formula	symmetry	functional	result	measured
orthorhombic BaTi2O5 (barium titanium oxide)	Cmmm	r²SCAN	ρ_calc 5.42 g/cm^3; atomization energy per atom 6.50 eV/atom	BaTi2O5 (monoclinic, C2): density = 5.2 g/cm³ (single crystal)
rhombohedral AlB2C	R-3m	r²SCAN	ρ_calc 2.86 g/cm^3; energy relative to competing phases 511 meV atom⁻¹; atomization energy per atom 5.55 eV/atom; DOS at the Fermi level 0.29 per eV per atom	-